* reaction CoCp(CO)2(g) + 6 SiH2Cl2(g) → CoSi2(s) + 4 SiHCl3(g) + 5/2 C2H2(g) + 2 CO(g) + 4 H2(g): RPBE//rev-vdW-DF2 (remark: this method missed its lab check, putting depositions too far uphill) E_elec(products) − E_elec(reactants) 5.05 eV, ΔrG at 200 °C, pi = 1 bar for every gas 1.27 eV, ΔrG at 300 °C, pi = 1 bar for every gas 0.59 eV, ΔrG at 400 °C, pi = 1 bar for every gas -0.11 eV
* SiH2(NMe2)2 adsorbed on bare NiSi(010), in the setting Pnma, whose b is the shortest axis, molecular adsorbate, areal density 0.89 nm⁻²: r2SCAN+rVV10 (remark: the thin slab distorts; the surface is metastable, as it has a lower form) adsorbate net charge from Bader analysis -0.20 e, ΔΦ_ads -1.39 eV
* aqueous half-reaction [VO2Cl2(OH)]²⁻ + H⁺ + e⁻ ⇌ [VOCl2(OH)2]²⁻: PBE0-D3(BJ)/SMD//B3LYP-D4 with no outer waters (remark: the same calculation in ωB97M-V/SMD missed its lab check; the method's mean absolute error on like measurements is 0.38 V) standard electrode potential vs SHE 0.84 V
* amorphous SiO2 with 4.1 OH per nm², reaction Mo(CO)6 → Mo(CO)5* + CO at a full inhibitor layer of trimethoxy(propyl)silane (bound by Si(nPr)(OMe)3 + H* → SiC5H13O2* + CH4O; 2.8 per nm²), less one molecule per cell,, 1.45 nm² cell, gas at 10 Pa: transition-state theory on ωB97M-V//r2SCAN+rVV10 (remark: not checked against measurements; one patch of a glass that a learned potential made; the slab has a lower form; with estimated vibrations) base-10 logarithm of the per-site net rate in s⁻¹ at 150 °C, assuming no competing reactions -6.3, base-10 logarithm of the per-site net rate in s⁻¹ at 250 °C, assuming no competing reactions -5.3, base-10 logarithm of the per-site net rate in s⁻¹ at 350 °C, assuming no competing reactions -4.5
* formation of MoO₂N* and Cl* from MoO₂NCl* on the Mo/N-terminated β-Mo₂N(001) slab: harmonic transition-state theory on RPBE//rev-vdW-DF2 lg(k_fwd/s⁻¹) at 200 °C 11.6, lg(k_fwd/s⁻¹) at 300 °C 11.8, lg(k_fwd/s⁻¹) at 400 °C 12.0, log10(k_rev/s⁻¹) at 300 °C, per site at unit coverages 10.1
* Ta in Im-3m, biaxial tension, εxx = εyy, σzz = 0, z ⊥ (111): r²SCAN strain energy at 0.8% biaxial strain 2.0 meV atom⁻¹, strain energy at 2% biaxial strain 12.4 meV atom⁻¹, strain energy at 4% biaxial strain 43.4 meV atom⁻¹, strain energy at 6% biaxial strain 89.7 meV atom⁻¹
* CCHCHCHCHCC adsorbed on the Mo (110) facet: optB88-vdW//rev-vdW-DF2 (remark: the same calculation in rev-vdW-DF2 missed its lab check) formation energy w.r.t. CH₄(g) + H₂(g) 5.48 eV
* InGaZnO₄ in P2/m, Ga-site vacancy (V_Ga), ordered-cation model, N↑ − N↓ equivalent to 1 μB at q = 0 and 0 μB at q = -1: HSE (remark: one charge is never the lowest (negative U); the same atoms are lower as another defect; the carrier changes its orbital on the way; such barriers missed their lab check, and real ones can be far lower) classical e⁻ capture barrier (CCD curve crossing, q_initial = 0) 0.03 eV, Marcus barrier for electron capture in charge state 0 0.02 eV, hole capture barrier from Marcus theory (initial charge state -1) 0.03 eV
* indium-doped germanium (Fd-3m) with a substitutional dopant concentration of 6.8×10²⁰ cm⁻³ (1.56 at.%), periodic arrangement of neutral dopant atoms, undoped bulk r2SCAN cell dimensions, without spin-orbit coupling, E_CBM evaluated at L: HSE06 on r2SCAN geometries (remark: not checked against measurements) carrier group velocity at the Fermi surface divided by that of the pristine host band, corrected for the array's zone folding 1, unfolded spectral weight at the Fermi level 87 %, site-projected band weight on In (Fermi surface) 4.5 %, fraction of the band on the replaced host atom prior to doping, at the Fermi surface 1.6 %
* F in place of one Ta atom 0.8 Å below the Si-terminated TaSi2(10-12) surface, F relaxes off the site: r2SCAN+rVV10 on rescaled rev-vdW-DF2 geometries (remark: the same calculation in rev-vdW-DF2 missed its lab check on pure metals; metastable, as the impurity lies lower away from the site) E_f(F_Ta) vs. HF(g) − 0.5 H₂(g) and solid Ta 1.58 eV, E_segr from a like site at 4.2 Å depth to this site (negative if exothermic) -2.95 eV
* gaseous SnCl4(thf), name: tetrachloro(tetrahydrofuran)tin: ωB97M-V//ωB97X-D3(BJ) (remark: not checked against measurements) ionization energy without geometry relaxation 10.91 eV, adiabatic IE to a weakly bound cationic complex of fragments 9.46 eV, vertical first electron affinity 0.83 eV, adiabatic electron affinity (optimised anion fragmented but still loosely held together) 2.17 eV, anion VDE (anion is a weakly bound complex of fragments) 3.93 eV
* gaseous Fe(tfac)3, tfac: trifluoroacetylacetonato: r2SCAN-D4//PBE0-D3(BJ) (remark: a ground state's spin is unsure) energy of the doublet relative to the sextet 12.5 kJ/mol, energy of the quartet relative to the sextet 55.6 kJ/mol
* bare wurtzite ZnO(10-10) surface, surface O atom (bonded to 3 Zn; level with the surface's top heavy atom; one of 8 alike): PBEsol ΔSCF on r2SCAN+rVV10 geometries vacuum-referenced O 1s core-level binding energy calibrated against one experimental peak 534.94 eV, O 1s core-level shift with respect to the substrate line -0.68 eV
* RuCl₂(CO)₂* → RuCl₂(CO)* + CO* on Ru(0001): harmonic transition-state theory on RPBE//rev-vdW-DF2 lg(k_fwd/s⁻¹) at 200 °C 8.1, lg(k_fwd/s⁻¹) at 300 °C 9.1, lg(k_fwd/s⁻¹) at 400 °C 9.7, log10(k_rev/s⁻¹) at 300 °C, per site at unit coverages 10.5
* FE-phase ZrO₂ (Pca21) with [Y] = 6.25% of cation sites, compensating [V_O] = 1.56% of O sites and the dopants filling consecutive cation c-planes one by one, uniform P → −P switching, O through the cation planes via Pbcm, unstressed Zr₃₀Y₂O₆₃ cell: HSE06 on r2SCAN+rVV10 geometries (remark: not checked against measurements) ferroelectric switching barrier 175.0 meV per formula unit
* gaseous IrCl3⁺, doublet, cation of: iridium trichloride: ωB97X-D3(BJ) (remark: a ground state's spin is unsure) shortest centre–ligand Ir–Cl bond distance 2.096 Å, center-to-ligand d_max(Ir–Cl) 2.119 Å, Cl-Ir-Cl bond angle (min.) 116 °, maximum bond angle θ(Cl-Ir-Cl) 128 °
* Si-Si bond cleavage by aqueous HF₂⁻ at SiH₂-SiH₂ in the SiH₂(SiH₂)₃ ring cluster model of amorphous silicon, microsolvated by 3 extra waters, 1 mol/L etchant, associative route: PBE0-D3(BJ)/SMD//B3LYP-D4 (remark: this method missed its lab check; no saddle was found, so a constrained structure stands in for it) G(TS3) − G(separated reactants) at 25 °C for forming the Si–F bond with 2 H transfers 49.5 kJ/mol
* aqueous cleavage of the Hf-O bond of Hf(OH)3-OAl(OH)2(H2O) (a cluster model of doped or mixed HfO2) by OH⁻, hydrolysis in 1 M etchant with 3 extra explicit solvent waters: ωB97M-V/C-PCM//B3LYP-D4 (remark: this method missed its lab check; includes the metal's uptake of water; the metal may hold too few waters; forms with a further bridge, which can be much lower, were left out) G_rel of the reactant complex (RC) at 25 °C, with the infinitely separated reactants set to zero -147.0 kJ/mol, ΔGTS relative to the free reactants for Hf–O bond scission at 25 °C -95.3 kJ/mol, Gibbs free energy of the product complex relative to the separated reactants at 25 °C -147.4 kJ/mol
* amorphous InGaO_x (In/Ga = 1/5), Ga atom (bonded to 4 O at 1.83 to 1.86 Å) (the 3rd highest in coupling of 3 such), defect-free, melt-quenched sample 2: r²SCAN (remark: such values missed their lab check; a learned potential made the glass) ⁷¹Ga C_Q -18.0 MHz, asymmetry parameter η of the electric field gradient tensor 0.86
* the reaction CH3CHC* → CH2CHC* + H* on Rh(211): rev-vdW-DF2 (remark: not checked against measurements) ΔE of reaction with adsorbates at infinite separation -0.37 eV
* wurtzite GaN with Be on 8.33% of the cation sites and O on 8.33% of the anion sites, stress-free, one quasi-random Ga44Be4N44O4 cell, lowest unconstrained path found for polarization reversal in 48 formula units: r2SCAN+rVV10 VTS per cation 22.53 Å³, axial ratio c/a of the saddle-point configuration 1.646, calculated electronic band gap (at the transition state) 2.29 eV
* orthorhombic GeSe, Cr at an interstitial site (Crᵢ): DD-RSH-CAM Cr–Ge nearest-neighbour bond length for charge +2 2.51 Å, Cr–Se nearest-neighbour bond length for charge +1 2.53 Å, Cr–Se nearest-neighbour bond length for charge 0 2.41 Å
* elementary step WOI₄* + * → WOI₃* + I* on tetragonal WSi₂(112) with Si termination: RPBE//rev-vdW-DF2 (remark: this method puts whole depositions too far uphill; the surface itself rearranges) ΔE of reaction with adsorbates at infinite separation -0.82 eV
* gaseous Co(tBu-dad)2, from the crystal with space group P212121, 4 formula units per primitive cell: r2SCAN on an unrelaxed geometry taken from a crystal energy of the S = 3/2 state relative to the S = 1/2 state 53 kJ/mol, energy of the S = 5/2 state relative to the S = 1/2 state 103 kJ/mol
* elementary step CH₃NH* → CH₂NH* + H* at the Al/Ir-terminated (110) surface of IrAl: harmonic transition-state theory on optB88-vdW//rev-vdW-DF2 (remark: the same calculation in rev-vdW-DF2 missed its lab check on barriers) lg(k_fwd/s⁻¹) at 200 °C 5.7, lg(k_fwd/s⁻¹) at 300 °C 6.9, lg(k_fwd/s⁻¹) at 400 °C 7.8, log10(k_rev/s⁻¹) at 300 °C, per site at unit coverages 4.5
* Si₀.₅Ge₀.₅(100)-(2×1) with the dangling bond of every dimer atom saturated by one H, C atom (bonded to 3 H and N; one of 2 alike) of intact adsorbed 1,3-dimethylimidazol-2-ylidene, 0.82 nm⁻² coverage: r2SCAN+rVV10 (remark: one random arrangement of the alloy; at best metastable, as a reacted form is lower; a bond of the surface opens) internuclear distance of the carbon-hydrogen bond 1.09 Å, internuclear distance of the carbon-nitrogen bond 1.46 Å, perpendicular height above the outermost heavy atom of the adsorbate-free substrate 1.9 Å
* GaSe monolayer, free-standing, with one top-side Se point vacancy and one Sb atom, initial adsorption site, atom arriving from below: r2SCAN+rVV10 net Bader charge of Sb 0.04 e, local magnetic moment on the Sb atom from Hirshfeld partitioning 2.71 μB, total magnetic moment 3 μB, minimum Sb–Se separation 3.77 Å
* gas-phase reaction Cd(OtBu)2 → Cd(OH)(OtBu) + Me2C=CH2: transition-state theory on PBE0-D3(BJ) (remark: not checked against measurements) lg(k∞/s⁻¹) at T = 200 °C -12.2, lg(k∞/s⁻¹) at T = 300 °C -7.5, lg(k∞/s⁻¹) at T = 400 °C -4.2
* Mo substituting for Zr in amorphous Ni₅₀Zr₅₀, averaged over sites: r²SCAN (remark: not checked against measurements; a learned potential made the glass; only 2 sites gave a value) E_f of the substitutional defect relative to bulk Mo and bulk Zr 0.85 eV
* reaction of Hf(CH₃O)₄ with SiH₄ to form Hf(CH₃O)₃(SiH₃) and CH₃OH in the gas phase: ωB97X-D3(BJ) r_Hf–Si (new bond in product 1) 2.73 Å, Hf–Si Mayer bond order in the first product (new bond) 0.85, q_Hirshfeld(Hf) in product 1 0.76 e, length of the new hydrogen–oxygen bond in the second reaction product 0.96 Å, MBO of the newly formed H–O bond in product 2 0.98
* bare TiN(100), tricarbonyl(trimethylenemethane)ruthenium adsorbed on a full inhibitor layer of pyridine (bound by pyridine → C5H4N* + ½ H2; 4.5 per nm²), 1.78 nm² cell: rev-vdW-DF2//r2SCAN+rVV10 (remark: not checked against measurements; its electronic state is in doubt) non-dissociative adsorption energy (negative if bound) -0.33 eV
* the reaction CH4* → CH3* + H* on Al-terminated θ-CuAl2(001): optB88-vdW//rev-vdW-DF2 (remark: the same calculation in rev-vdW-DF2 missed its lab check) forward activation barrier from the adsorbed reactant 1.49 eV, apparent activation energy relative to the gas-phase reactant 1.33 eV